Task: estimate the r2SCAN+rVV10 result for a-Al₂O₃–MgO–B₂O₃–SiO₂ (48.8 mol% Al₂O₃, 27.2 mol% MgO, 11.2 mol% B₂O₃, 12.8 mol% SiO₂) (remark: a learned potential made the glass; this method failed its lab check; its conductivities tend to be low).
Answer: Allen-Feldman thermal conductivity (600 K) 1.49 W/(m K)

Task: estimate the r2SCAN+rVV10 result for a-Al₀.₉₄Si₀.₀₆O₀.₉₇N₀.₃₈ (remark: a learned potential made the glass; this method failed its lab check; its conductivities tend to be low).
Answer: Allen-Feldman thermal conductivity (600 K) 1.85 W/(m K)

Q: What does r2SCAN+rVV10 give for a-In₁₂As₂₆Te₆₂ (at.%) (remark: a learned potential made the glass; this method failed its lab check; its conductivities tend to be low)?
A: The Allen-Feldman thermal conductivity (600 K) is 0.136 W/(m K).

Q: What does r2SCAN+rVV10 give for a-TiO₂–Bi₂O₃–Ta₂O₅–La₂O₃ (49.6 mol% TiO₂, 23.3 mol% Bi₂O₃, 18 mol% Ta₂O₅, 9 mol% La₂O₃) (remark: a learned potential made the glass; this method failed its lab check; its conductivities tend to be low)?
A: The Allen-Feldman thermal conductivity (100 K) is 0.341 W/(m K), the Allen-Feldman thermal conductivity (150 K) is 0.477 W/(m K), the Allen-Feldman thermal conductivity (200 K) is 0.578 W/(m K), the Allen-Feldman thermal conductivity (250 K) is 0.651 W/(m K), the Allen-Feldman thermal conductivity (400 K) is 0.769 W/(m K) and the Allen-Feldman thermal conductivity (500 K) is 0.806 W/(m K).

Task: estimate the r2SCAN+rVV10 result for a-Al₂O₃–TiO₂–Sc₂O₃ (43.4 mol% Al₂O₃, 45 mol% TiO₂, 11.6 mol% Sc₂O₃) (remark: a learned potential made the glass; this method failed its lab check; its conductivities tend to be low).
Answer: Allen-Feldman thermal conductivity (100 K) 0.541 W/(m K), Allen-Feldman thermal conductivity (150 K) 0.833 W/(m K), Allen-Feldman thermal conductivity (200 K) 1.05 W/(m K), Allen-Feldman thermal conductivity (250 K) 1.21 W/(m K), Allen-Feldman thermal conductivity (400 K) 1.48 W/(m K) and Allen-Feldman thermal conductivity (500 K) 1.56 W/(m K)

Task: estimate the r2SCAN+rVV10 result for a-Ta₂O₅–SiO₂ (37.9 mol% Ta₂O₅, 62.1 mol% SiO₂) (remark: a learned potential made the glass; this method failed its lab check; its conductivities tend to be low).
Answer: Allen-Feldman thermal conductivity (100 K) 0.334 W/(m K), Allen-Feldman thermal conductivity (150 K) 0.443 W/(m K), Allen-Feldman thermal conductivity (200 K) 0.519 W/(m K), Allen-Feldman thermal conductivity (250 K) 0.576 W/(m K), Allen-Feldman thermal conductivity (400 K) 0.683 W/(m K) and Allen-Feldman thermal conductivity (500 K) 0.723 W/(m K)

Q: What does r2SCAN+rVV10 give for a-Ge₂₉Sb₂₀Se₅₁ (at.%) (remark: a learned potential made the glass; this method failed its lab check; its conductivities tend to be low)?
A: The Allen-Feldman thermal conductivity (100 K) is 0.148 W/(m K), the Allen-Feldman thermal conductivity (150 K) is 0.157 W/(m K), the Allen-Feldman thermal conductivity (200 K) is 0.161 W/(m K), the Allen-Feldman thermal conductivity (250 K) is 0.162 W/(m K), the Allen-Feldman thermal conductivity (400 K) is 0.165 W/(m K) and the Allen-Feldman thermal conductivity (500 K) is 0.165 W/(m K).

Q: What does r2SCAN+rVV10 give for a-Si₀.₇₂Ca₀.₁₇Y₀.₁₁O₀.₉₁N₀.₅₈ (remark: a learned potential made the glass; this method failed its lab check; its conductivities tend to be low)?
A: The Allen-Feldman thermal conductivity (600 K) is 1.08 W/(m K).

Q: What does r2SCAN+rVV10 give for a-Nb₂O₅–HfO₂–Y₂O₃–ZrO₂ (36.4 mol% Nb₂O₅, 39.4 mol% HfO₂, 15.2 mol% Y₂O₃, 9.1 mol% ZrO₂) (remark: a learned potential made the glass; this method failed its lab check; its conductivities tend to be low)?
A: The Allen-Feldman thermal conductivity (600 K) is 0.957 W/(m K).

Task: estimate the r2SCAN+rVV10 result for a-Al₀.₇₃Hf₀.₂₇O₀.₇N₀.₆₂ (remark: a learned potential made the glass; this method failed its lab check; its conductivities tend to be low).
Answer: Allen-Feldman thermal conductivity (600 K) 1.20 W/(m K)

Q: What does r2SCAN+rVV10 give for a-Ge₉Te₇₁S₂₀ (at.%) (remark: a learned potential made the glass; the alloy has partly unmixed; this method failed its lab check; its conductivities tend to be low)?
A: The Allen-Feldman thermal conductivity (600 K) is 0.141 W/(m K).

Q: What does r2SCAN+rVV10 give for a-TiO₂–Nb₂O₅–La₂O₃ (66.7 mol% TiO₂, 21.3 mol% Nb₂O₅, 12 mol% La₂O₃) (remark: a learned potential made the glass; this method failed its lab check; its conductivities tend to be low)?
A: The Allen-Feldman thermal conductivity (600 K) is 1.05 W/(m K).

Q: What does r2SCAN+rVV10 give for a-Al₀.₄₅Y₀.₂₄Si₀.₁₉Hf₀.₁₂O₁.₂₂N₀.₂₉ (remark: a learned potential made the glass; this method failed its lab check; its conductivities tend to be low)?
A: The Allen-Feldman thermal conductivity (600 K) is 1.08 W/(m K).

Q: What does r2SCAN+rVV10 give for a-Al₂O₃–Lu₂O₃–HfO₂–SiO₂ (40.9 mol% Al₂O₃, 16.5 mol% Lu₂O₃, 28.3 mol% HfO₂, 14.2 mol% SiO₂) (remark: a learned potential made the glass; this method failed its lab check; its conductivities tend to be low)?
A: The Allen-Feldman thermal conductivity (600 K) is 1.02 W/(m K).

Q: What does r2SCAN+rVV10 give for a-Ag₁₇Ge₄₇Te₃₁Se₅ (at.%) (remark: a learned potential made the glass; this method failed its lab check; its conductivities tend to be low)?
A: The Allen-Feldman thermal conductivity (100 K) is 0.180 W/(m K), the Allen-Feldman thermal conductivity (150 K) is 0.191 W/(m K), the Allen-Feldman thermal conductivity (200 K) is 0.195 W/(m K), the Allen-Feldman thermal conductivity (250 K) is 0.197 W/(m K), the Allen-Feldman thermal conductivity (400 K) is 0.199 W/(m K) and the Allen-Feldman thermal conductivity (500 K) is 0.200 W/(m K).

Task: estimate the r2SCAN+rVV10 result for a-Sb₆₀Te₄₀ (remark: a learned potential made the glass; this method failed its lab check; its conductivities tend to be low).
Answer: Allen-Feldman thermal conductivity (600 K) 0.168 W/(m K)